Computed values

At the r2SCAN meta-GGA level, Na3TbHg2Pb2 (space group Fmm2) shows an energy above competing phases of 5 meV/atom and a states at Fermi level of 0.26 per eV per atom.
At the r2SCAN meta-GGA level, lutetium oxide bromide (space group P4/nmm, No. 129) (remark: without LO-TO splitting) shows a highest zone-center phonon of 579 cm-1.
At the r²SCAN with independent particles and HSE06's gap, where absorption reaches 1 per μm level, Rb₂CdTiSe₄ (space group Fddd, No. 70) shows a photon energy at which absorption reaches 1 per μm of 3.24 eV.
At the Boltzmann equation in PET-MAD, on a structure that the potential relaxed and DFT didn't level, Ag3BO3 (space group R-3c) (temperature: 300) shows a mean lattice thermal conductivity at 300 K by the Boltzmann equation in a learned potential of 1.73 W/(m K), a lattice thermal conductivity in its best direction at 300 K by the Boltzmann equation in a learned potential of 2.00 W/(m K), a lattice thermal conductivity in its worst direction at 300 K by the Boltzmann equation in a learned potential of 1.20 W/(m K), a ratio of the best direction's lattice thermal conductivity to the worst's at 300 K by the Boltzmann equation in a learned potential of 1.66, a mean lattice thermal conductivity with one isotope of each element at 300 K by the Boltzmann equation in a learned potential of 1.77 W/(m K) and a mean width of the phonons, as a share of their frequency, at 300 K by the Boltzmann equation in a learned potential of 7.9 %.
According to isotropic Eliashberg theory in PBEsol, SrTc₂P₂ (space group I4/mmm, No. 139) has a superconducting temperature by isotropic Eliashberg theory of 3.0 K.
At the r2SCAN meta-GGA level, LuScAl2 (space group Fm-3m) shows a density of 5.63 g/cm³, an energy above competing phases of 22 meV/atom, a cohesive energy of 4.32 eV/atom and a states at Fermi level of 0.29 per eV per atom.
Measurements on Cs2TiCl6 (Fm-3m) find a density of 3.28 g/cm³ (298 K). At the r²SCAN+rVV10 level, vacancy-ordered double perovskite cesium titanium(IV) chloride shows a density of 3.34 g/cm³, an energy above competing phases of -75 meV/atom and a cohesive energy of 3.83 eV/atom.
At the r2SCAN meta-GGA level, NaSrAs (space group Pnma, No. 62) shows an electronic permittivity of 7.27.